Computed values

hexagonal Ti5Co3 [P6_3/mcm], neutral titanium antisite on the cobalt site, supercell of 32 atoms, under cobalt-rich conditions; MACE-MPA-0 (machine-learned potential); energy of formation 2.11 eV
hexagonal NiNbP2 [P6_3/mmc], tungsten-on-niobium substitution, 1/8 substitution; MACE-MPA-0 (machine-learned potential); energy of substitution 1.52 eV
TaIr [Pmma], Cr substituting for Ir (site 1 of 2), 1 in 12; hybrid DFT (HSE06); DOS within ~0.4 eV of EF 0.588 states/eV per atom
orthorhombic CaFe2Al3 [Cmcm], neutral nitrogen interstitial defect, 24-atom cell, μi = μi(pure element); MACE-MPA-0 (machine-learned potential); energy of formation -1.19 eV